crystal  symmetry  theory  result
ordered Mg0.5Cd0.25Zn0.25Te0.5Se0.5  Pmm2, no. 25  r2SCAN meta-GGA  mass per unit volume 4.541 g/cm^3; mean distance to the closest neighbouring atom 2.598 Å; cell length a 4.344 Å; b-axis lattice constant 8.781 Å; lattice parameter c 6.132 Å; average bond length from Te to its 4 closest atoms 2.741 Å
SrHfSb  I4/mmm  r2SCAN meta-GGA  mass per unit volume 7.330 g/cm^3; mean distance to the closest neighbouring atom 3.125 Å; cell length a 4.450 Å; lattice parameter c 17.75 Å; avg. NN distance at the Hf site (8 neighbors) 3.094 Å
Zr2TaVN4  P3m1, no. 156  r2SCAN meta-GGA  mass per unit volume 9.036 g/cm^3; mean distance to the closest neighbouring atom 2.185 Å; cell length a 3.030 Å; lattice parameter c 10.87 Å; avg. NN distance at the Ta site (6 neighbors) 2.200 Å
CrMo2Os6Si3  Immm, no. 71  DFT (PBEsol)  mass per unit volume 15.02 g/cm^3; mean distance to the closest neighbouring atom 2.505 Å; cell length a 3.991 Å; b-axis lattice constant 6.993 Å; lattice parameter c 11.64 Å; avg. NN distance at the Os site (14 neighbors) 2.808 Å
Ag2CaSnCl6  R3, no. 146  r2SCAN meta-GGA  mass per unit volume 3.672 g/cm^3; mean distance to the closest neighbouring atom 2.701 Å; cell length a 6.993 Å; lattice parameter c 18.81 Å; avg. NN distance at the Ca site (6 neighbors) 2.753 Å
HfSnS2Se2  Imm2, no. 44  r2SCAN meta-GGA  mass per unit volume 5.686 g/cm^3; mean distance to the closest neighbouring atom 2.594 Å; cell length a 7.459 Å; b-axis lattice constant 7.543 Å; lattice parameter c 10.78 Å; avg. NN distance at the Hf site (6 neighbors) 2.626 Å
Ti5Rh4Al  P4/mmm, no. 123  r2SCAN meta-GGA  mass per unit volume 7.514 g/cm^3; mean distance to the closest neighbouring atom 2.676 Å; cell length a 3.192 Å; lattice parameter c 14.70 Å; avg. NN distance at the Rh site (8 neighbors) 2.683 Å
VRhPtZn  I-4m2, no. 119  r2SCAN meta-GGA  mass per unit volume 12.45 g/cm^3; mean distance to the closest neighbouring atom 2.657 Å; average bond length from V to its 12 closest atoms 2.698 Å
SnIn2Se4  R-3m, no. 166  r2SCAN+rVV10  mass per unit volume 6.084 g/cm^3; mean distance to the closest neighbouring atom 2.782 Å; cell length a 4.028 Å; lattice parameter c 38.71 Å; avg. NN distance at the In site (6 neighbors) 2.813 Å
Mo3Cu  Pm-3n  DFT (PBEsol)  mass per unit volume 10.17 g/cm^3; mean distance to the closest neighbouring atom 2.501 Å; cell length a 4.859 Å; avg. NN distance at the Cu site (12 neighbors) 2.716 Å
MgAl  P4/mmm, no. 123  r2SCAN meta-GGA  mass per unit volume 2.258 g/cm^3; mean distance to the closest neighbouring atom 2.972 Å; cell length a 2.972 Å; lattice parameter c 4.271 Å; avg. NN distance at the Mg site (12 neighbors) 2.988 Å
ordered Zn0.25Cd0.75Se0.25Te0.75  Pmm2, no. 25  r2SCAN meta-GGA  mass per unit volume 5.639 g/cm^3; mean distance to the closest neighbouring atom 2.714 Å; cell length a 4.464 Å; b-axis lattice constant 4.489 Å; lattice parameter c 12.70 Å; avg. NN distance at the Zn site (4 neighbors) 2.606 Å
ZrVSn  I4/mmm, no. 139  r2SCAN meta-GGA  mass per unit volume 7.373 g/cm^3; mean distance to the closest neighbouring atom 2.802 Å; cell length a 3.937 Å; lattice parameter c 15.16 Å; avg. NN distance at the Sn site (9 neighbors) 2.838 Å
Ta3Ga  P4/mmm, no. 123  r2SCAN meta-GGA  mass per unit volume 14.87 g/cm^3; mean distance to the closest neighbouring atom 2.807 Å; cell length a 3.377 Å; lattice parameter c 5.996 Å; avg. NN distance at the Ga site (14 neighbors) 2.989 Å
SrZnSn  P63/mmc  r2SCAN meta-GGA  mass per unit volume 5.330 g/cm^3; mean distance to the closest neighbouring atom 2.946 Å; cell length a 4.607 Å; lattice parameter c 9.209 Å; avg. NN distance at the Sr site (12 neighbors) 3.518 Å
CsCuTe  P-6m2, no. 187  r2SCAN meta-GGA  mass per unit volume 5.328 g/cm^3; mean distance to the closest neighbouring atom 3.022 Å; cell length a 4.485 Å; lattice parameter c 5.799 Å; avg. NN distance at the Cs site (12 neighbors) 3.887 Å